Calculated properties

CdS (No. 216), pure shear stress on the (111) plane in the [11-2] direction by r2SCAN => separation of the cadmium–sulfur neighbours most extended by the load when sheared to 38.5% strain 2.585 angstrom, separation of the cadmium–sulfur neighbours most extended by the load when sheared to 42% strain 2.593 angstrom, separation of the cadmium–sulfur neighbours most extended by the load when sheared to 43.5% strain 2.597 angstrom, separation of the cadmium–sulfur neighbours most extended by the load when sheared to 45.5% strain 2.603 angstrom, separation of the cadmium–sulfur neighbours most extended by the load when sheared to 49% strain 2.612 angstrom